Calculated properties

Calculations on KSb2PO12S2 (011) (P-1) (top layer K, then O) with r²SCAN yield an E_surf of 0.2 J m-2. Calculations on intermetallic Tm2Cu2In (110) (P4/mbm) (top layer a half layer of In, then Tm) with r²SCAN yield an E_surf of 1.4 J m-2. Calculations on CsTh2P3O12 (110) (C2/c) (top layer O (out of PO), then 2 O, Cs, P (out of PO) and O) with r²SCAN yield an E_surf of 0.8 J m-2. Calculations on alpha-Al11La3 (011) (top layer a half layer of Al, then Al and La) with r²SCAN yield an E_surf of 1.1 J m-2. Calculations on the (11-20) surface plane of strontium nickel platinum oxide Sr3NiPtO6 (R-3c) (top layer 2 Sr, then 2 O) with r²SCAN+U yield an E_surf of 1.1 J m-2. Calculations on intermetallic HfNiCuIn (100) (F-43m) (top layer a half layer of NiCu, then HfIn) with r²SCAN yield an E_surf of 2.1 J m-2. With r²SCAN, we obtain for Zn2Ge3O8 (110) (C2/m) (top layer O, then O and Zn) an E_surf of 1.2 J m-2. With r²SCAN, we obtain for the (10-10) surface plane of samarium palladium phosphide SmPdP (P63/mmc) (top layer PdP, then 2 Sm) an E_surf of 1.6 J m-2. With r²SCAN, we obtain for intermetallic Zr9Pt11 (101) (I4/m) (top layer a half layer of Pt, then Pt and Zr) an E_surf of 1.7 J m-2. With r²SCAN+U, we obtain for alpha-cobalt metavanadate (001) (C2/m) (top layer O, then V) an E_surf of 0.6 J m-2. Calculations on the (10-14) surface plane of scandium indium oxide ScInO3 (R-3) (top layer O, then 2 O) with r²SCAN yield an E_surf of 1.5 J m-2. Calculations on intermetallic K2Hg7 (10-11) (P-3m1) (top layer a half layer of K, then Hg) with r²SCAN yield an E_surf of 0.3 J m-2.